First-principles data

Compound; Case; Method; Remark; Electron binding energy of occupied level 43, numbered downward from the highest with degenerate levels taken together [eV]; Electron binding energy of occupied level 44, numbered downward from the highest with degenerate levels taken together [eV]; Electron binding energy of occupied level 45, numbered downward from the highest with degenerate levels taken together [eV]
gaseous Al(acac)2; name: bis(acetylacetonato)aluminium; G0W0@ωB97X-D3(BJ)//ωB97X-D3(BJ); not checked against measurements; 29.9; 30.3; 32.8